crystal	symmetry	case	method	result
β1-AlCu3	Fm-3m	rhodium substitutional on copper (Rh(Cu)) (next to 8 Cu), 1 of 24 replaced	DFT-LDA	N(E) within ~0.4 eV of EF 0.263 states/eV per atom
Rh5IrMo2	Amm2	-	HISS	N(E) within ~0.4 eV of EF 0.578 states/eV per atom
Nb4Te3SeS4	Pm	-	rVV10	N(E) within ~0.4 eV of EF 0.801 states/eV per atom; alloy formation enthalpy from the R3m parent compounds NbSeS and NbTeS -4.567 meV atom⁻¹
Ir4Cu3CaO12	Im-3	gold substitutional on copper (Au(Cu)), 1 of 6 replaced	r2SCAN+rVV10	N(E) within ~0.4 eV of EF 0.595 states/eV per atom
Mo3S3Br	R-3	neutral molybdenum vacancy (V(Mo)), 28-atom supercell	r2SCAN+D3(BJ)	N(E) within ~0.4 eV of EF 0.416 states/eV per atom
AgNiCoAl	Pmmm	-	r2SCAN meta-GGA	N(E) within ~0.4 eV of EF 0.736 states/eV per atom; degree of spin polarisation around EF -55.95 %; maximum local spin moment 1.384 Bohr magnetons
V2Ta4C3	P3m1	manganese substitutional on tantalum (Mn(Ta)) (site 3 of 4), 1 of 16 replaced	r2SCAN+rVV10	N(E) within ~0.4 eV of EF 0.384 states/eV per atom; degree of spin polarisation around EF 6.90 %; maximum local spin moment 2.792 Bohr magnetons
Sc4GaC2Bi	P-6m2	neutral Bi vacancy, 32-atom cell	r2SCAN+SOC	N(E) within ~0.4 eV of EF 0.375 states/eV per atom
Zn3Sr3SiGe2	R32	-	HSE06 hybrid DFT	N(E) within ~0.4 eV of EF 0.243 states/eV per atom; shear modulus (VRH average) 36.99 GPa; Hill Young's modulus EH 88.73 GPa; ω_max(Γ) of the simulation cell 299.0 1/cm; alloy formation enthalpy from the P-6m2 parent compounds SrZnSi and SrZnGe -0.095 meV atom⁻¹; Poisson's ratio from the Hill-averaged bulk and shear moduli 0.199
FeMn5Ge3	P63/mcm	-	DFT (PBEsol)	N(E) within ~0.4 eV of EF 0.822 states/eV per atom; degree of spin polarisation around EF 2.07 %; maximum local spin moment 2.288 Bohr magnetons
AgGa4Al3	P-1	neutral Al vacancy (12-fold site), 32-atom cell	r2SCAN meta-GGA	N(E) within ~0.4 eV of EF 0.370 states/eV per atom
NaCl-type indium arsenide	-	scandium substitutional on indium (Sc(In)), 1 of 16 replaced	r2SCAN meta-GGA	N(E) within ~0.4 eV of EF 0.493 states/eV per atom
Rh3Ir5	Cmmm	silver substitutional on rhodium (Ag(Rh)) (next to 10 Ir and 2 Rh), 1 of 12 replaced	HSE06 hybrid DFT	N(E) within ~0.4 eV of EF 0.813 states/eV per atom
TiRh2Al	I4/mmm	neutral Ti-on-Al antisite, 32-atom cell	DFT (PBEsol)	N(E) within ~0.4 eV of EF 0.546 states/eV per atom
Zn3CaGe2	C2/m	-	DFT-LDA	N(E) within ~0.4 eV of EF 0.247 states/eV per atom
Zn7V	Fm-3m	-	DFT-LDA	N(E) within ~0.4 eV of EF 0.473 states/eV per atom